{"compound": "SrCu2O2", "space_group": "No. 141", "system": "temperature: 300", "method": "Boltzmann equation in PET-MAD, on a structure that the potential relaxed and DFT didn't", "off-diagonal fraction κOD/κL at 300 K (phonon Boltzmann transport, MLFF) [%]": 14.72, "fractional four-phonon scattering rate Γ4/Γ_tot of heat-carrying phonons at 300 K from the Boltzmann transport equation (BTE) using an ML interatomic potential [%]": 18.5, "κ-weighted median phonon MFP (MLIP, BTE, 300 K) [nm]": 6.8, "aa component of the lattice thermal conductivity tensor at 300 K (phonon Boltzmann equation, ML interatomic potential) [W m⁻¹ K⁻¹]": 2.20, "lattice thermal conductivity along the b axis at 300 K from the Boltzmann transport equation with a machine-learning potential [W m⁻¹ K⁻¹]": 2.20, "lattice thermal conductivity κL in the c direction at 300 K from the phonon BTE with a machine learning interatomic potential [W m⁻¹ K⁻¹]": 2.36}
{"compound": "Gd3ScO6", "space_group": "No. 206", "system": "temperature: 300", "method": "Boltzmann equation in PET-OMat, on a structure that the potential relaxed and DFT didn't", "off-diagonal fraction κOD/κL at 300 K (phonon Boltzmann transport, MLFF) [%]": 11.96, "fractional four-phonon scattering rate Γ4/Γ_tot of heat-carrying phonons at 300 K from the Boltzmann transport equation (BTE) using an ML interatomic potential [%]": 2.6, "κ-weighted median phonon MFP (MLIP, BTE, 300 K) [nm]": 62.2, "aa component of the lattice thermal conductivity tensor at 300 K (phonon Boltzmann equation, ML interatomic potential) [W m⁻¹ K⁻¹]": 5.12, "lattice thermal conductivity along the b axis at 300 K from the Boltzmann transport equation with a machine-learning potential [W m⁻¹ K⁻¹]": 5.12, "lattice thermal conductivity κL in the c direction at 300 K from the phonon BTE with a machine learning interatomic potential [W m⁻¹ K⁻¹]": 5.12}
{"compound": "MgZnS2", "space_group": "No. 115", "system": "temperature: 300, grain: 20", "method": "Boltzmann equation in PET-MAD, on a structure that the potential relaxed and DFT didn't", "off-diagonal fraction κOD/κL at 300 K (phonon Boltzmann transport, MLFF) [%]": 0.34, "fractional four-phonon scattering rate Γ4/Γ_tot of heat-carrying phonons at 300 K from the Boltzmann transport equation (BTE) using an ML interatomic potential [%]": 8.5, "κ-weighted median phonon MFP (MLIP, BTE, 300 K) [nm]": 109.3, "aa component of the lattice thermal conductivity tensor at 300 K (phonon Boltzmann equation, ML interatomic potential) [W m⁻¹ K⁻¹]": 22.58, "lattice thermal conductivity along the b axis at 300 K from the Boltzmann transport equation with a machine-learning potential [W m⁻¹ K⁻¹]": 22.58, "lattice thermal conductivity κL in the c direction at 300 K from the phonon BTE with a machine learning interatomic potential [W m⁻¹ K⁻¹]": 17.25}
{"compound": "Ba6Cu3Sn3SbSe16", "space_group": "No. 161", "system": "temperature: 300", "method": "Boltzmann equation in PET-MAD, on a structure that the potential relaxed and DFT didn't", "off-diagonal fraction κOD/κL at 300 K (phonon Boltzmann transport, MLFF) [%]": 28.73, "fractional four-phonon scattering rate Γ4/Γ_tot of heat-carrying phonons at 300 K from the Boltzmann transport equation (BTE) using an ML interatomic potential [%]": 6.6, "κ-weighted median phonon MFP (MLIP, BTE, 300 K) [nm]": 41.3, "aa component of the lattice thermal conductivity tensor at 300 K (phonon Boltzmann equation, ML interatomic potential) [W m⁻¹ K⁻¹]": 0.60, "lattice thermal conductivity along the b axis at 300 K from the Boltzmann transport equation with a machine-learning potential [W m⁻¹ K⁻¹]": 0.60, "lattice thermal conductivity κL in the c direction at 300 K from the phonon BTE with a machine learning interatomic potential [W m⁻¹ K⁻¹]": 0.67}
{"compound": "Pt2TiO6", "space_group": "No. 150", "system": "temperature: 300", "method": "Boltzmann equation in PET-MAD, on a structure that the potential relaxed and DFT didn't", "off-diagonal fraction κOD/κL at 300 K (phonon Boltzmann transport, MLFF) [%]": 1.20, "fractional four-phonon scattering rate Γ4/Γ_tot of heat-carrying phonons at 300 K from the Boltzmann transport equation (BTE) using an ML interatomic potential [%]": 2.7, "κ-weighted median phonon MFP (MLIP, BTE, 300 K) [nm]": 161.8, "aa component of the lattice thermal conductivity tensor at 300 K (phonon Boltzmann equation, ML interatomic potential) [W m⁻¹ K⁻¹]": 25.93, "lattice thermal conductivity along the b axis at 300 K from the Boltzmann transport equation with a machine-learning potential [W m⁻¹ K⁻¹]": 25.93, "lattice thermal conductivity κL in the c direction at 300 K from the phonon BTE with a machine learning interatomic potential [W m⁻¹ K⁻¹]": 34.78}
{"compound": "Be3TeSe2", "space_group": "Imm2", "system": "temperature: 300, grain: 20", "method": "Boltzmann equation in PET-MAD, on a structure that the potential relaxed and DFT didn't", "off-diagonal fraction κOD/κL at 300 K (phonon Boltzmann transport, MLFF) [%]": 0.13, "fractional four-phonon scattering rate Γ4/Γ_tot of heat-carrying phonons at 300 K from the Boltzmann transport equation (BTE) using an ML interatomic potential [%]": 7.1, "κ-weighted median phonon MFP (MLIP, BTE, 300 K) [nm]": 154.1, "aa component of the lattice thermal conductivity tensor at 300 K (phonon Boltzmann equation, ML interatomic potential) [W m⁻¹ K⁻¹]": 54.46, "lattice thermal conductivity along the b axis at 300 K from the Boltzmann transport equation with a machine-learning potential [W m⁻¹ K⁻¹]": 37.46, "lattice thermal conductivity κL in the c direction at 300 K from the phonon BTE with a machine learning interatomic potential [W m⁻¹ K⁻¹]": 41.63}
{"compound": "BiAsO3", "space_group": "P41", "system": "temperature: 300", "method": "Boltzmann equation in PET-MAD, on a structure that the potential relaxed and DFT didn't", "off-diagonal fraction κOD/κL at 300 K (phonon Boltzmann transport, MLFF) [%]": 31.47, "fractional four-phonon scattering rate Γ4/Γ_tot of heat-carrying phonons at 300 K from the Boltzmann transport equation (BTE) using an ML interatomic potential [%]": 15.6, "κ-weighted median phonon MFP (MLIP, BTE, 300 K) [nm]": 6.9, "aa component of the lattice thermal conductivity tensor at 300 K (phonon Boltzmann equation, ML interatomic potential) [W m⁻¹ K⁻¹]": 1.17, "lattice thermal conductivity along the b axis at 300 K from the Boltzmann transport equation with a machine-learning potential [W m⁻¹ K⁻¹]": 1.17, "lattice thermal conductivity κL in the c direction at 300 K from the phonon BTE with a machine learning interatomic potential [W m⁻¹ K⁻¹]": 1.12}
{"compound": "Rb2Ni2Se3O12", "space_group": "No. 198", "system": "temperature: 300", "method": "Boltzmann equation in PET-OMat, on a structure that the potential relaxed and DFT didn't", "off-diagonal fraction κOD/κL at 300 K (phonon Boltzmann transport, MLFF) [%]": 55.13, "fractional four-phonon scattering rate Γ4/Γ_tot of heat-carrying phonons at 300 K from the Boltzmann transport equation (BTE) using an ML interatomic potential [%]": 11.3, "κ-weighted median phonon MFP (MLIP, BTE, 300 K) [nm]": 16.8, "aa component of the lattice thermal conductivity tensor at 300 K (phonon Boltzmann equation, ML interatomic potential) [W m⁻¹ K⁻¹]": 0.81, "lattice thermal conductivity along the b axis at 300 K from the Boltzmann transport equation with a machine-learning potential [W m⁻¹ K⁻¹]": 0.81, "lattice thermal conductivity κL in the c direction at 300 K from the phonon BTE with a machine learning interatomic potential [W m⁻¹ K⁻¹]": 0.81}
{"compound": "AgInSi2Sb4", "space_group": "No. 121", "system": "temperature: 300", "method": "Boltzmann equation in PET-MAD, on a structure that the potential relaxed and DFT didn't", "off-diagonal fraction κOD/κL at 300 K (phonon Boltzmann transport, MLFF) [%]": 2.09, "fractional four-phonon scattering rate Γ4/Γ_tot of heat-carrying phonons at 300 K from the Boltzmann transport equation (BTE) using an ML interatomic potential [%]": 22.2, "κ-weighted median phonon MFP (MLIP, BTE, 300 K) [nm]": 32.6, "aa component of the lattice thermal conductivity tensor at 300 K (phonon Boltzmann equation, ML interatomic potential) [W m⁻¹ K⁻¹]": 3.77, "lattice thermal conductivity along the b axis at 300 K from the Boltzmann transport equation with a machine-learning potential [W m⁻¹ K⁻¹]": 3.77, "lattice thermal conductivity κL in the c direction at 300 K from the phonon BTE with a machine learning interatomic potential [W m⁻¹ K⁻¹]": 2.83}
{"compound": "AlGe2P", "space_group": "No. 160", "system": "temperature: 300, grain: 20", "method": "Boltzmann equation in PET-MAD, on a structure that the potential relaxed and DFT didn't", "off-diagonal fraction κOD/κL at 300 K (phonon Boltzmann transport, MLFF) [%]": 0.28, "fractional four-phonon scattering rate Γ4/Γ_tot of heat-carrying phonons at 300 K from the Boltzmann transport equation (BTE) using an ML interatomic potential [%]": 8.9, "κ-weighted median phonon MFP (MLIP, BTE, 300 K) [nm]": 155.7, "aa component of the lattice thermal conductivity tensor at 300 K (phonon Boltzmann equation, ML interatomic potential) [W m⁻¹ K⁻¹]": 46.77, "lattice thermal conductivity along the b axis at 300 K from the Boltzmann transport equation with a machine-learning potential [W m⁻¹ K⁻¹]": 46.77, "lattice thermal conductivity κL in the c direction at 300 K from the phonon BTE with a machine learning interatomic potential [W m⁻¹ K⁻¹]": 34.91}
{"compound": "Be2GeO4", "space_group": "No. 122", "system": "temperature: 300", "method": "Boltzmann equation in PET-MAD, on a structure that the potential relaxed and DFT didn't", "off-diagonal fraction κOD/κL at 300 K (phonon Boltzmann transport, MLFF) [%]": 1.06, "fractional four-phonon scattering rate Γ4/Γ_tot of heat-carrying phonons at 300 K from the Boltzmann transport equation (BTE) using an ML interatomic potential [%]": 1.9, "κ-weighted median phonon MFP (MLIP, BTE, 300 K) [nm]": 121.7, "aa component of the lattice thermal conductivity tensor at 300 K (phonon Boltzmann equation, ML interatomic potential) [W m⁻¹ K⁻¹]": 50.58, "lattice thermal conductivity along the b axis at 300 K from the Boltzmann transport equation with a machine-learning potential [W m⁻¹ K⁻¹]": 50.58, "lattice thermal conductivity κL in the c direction at 300 K from the phonon BTE with a machine learning interatomic potential [W m⁻¹ K⁻¹]": 52.51}
{"compound": "LiCo4GaO8", "space_group": "No. 216", "system": "temperature: 300", "method": "Boltzmann equation in PET-MAD, on a structure that the potential relaxed and DFT didn't", "off-diagonal fraction κOD/κL at 300 K (phonon Boltzmann transport, MLFF) [%]": 0.64, "fractional four-phonon scattering rate Γ4/Γ_tot of heat-carrying phonons at 300 K from the Boltzmann transport equation (BTE) using an ML interatomic potential [%]": 2.0, "κ-weighted median phonon MFP (MLIP, BTE, 300 K) [nm]": 233.7, "aa component of the lattice thermal conductivity tensor at 300 K (phonon Boltzmann equation, ML interatomic potential) [W m⁻¹ K⁻¹]": 78.38, "lattice thermal conductivity along the b axis at 300 K from the Boltzmann transport equation with a machine-learning potential [W m⁻¹ K⁻¹]": 78.38, "lattice thermal conductivity κL in the c direction at 300 K from the phonon BTE with a machine learning interatomic potential [W m⁻¹ K⁻¹]": 78.38}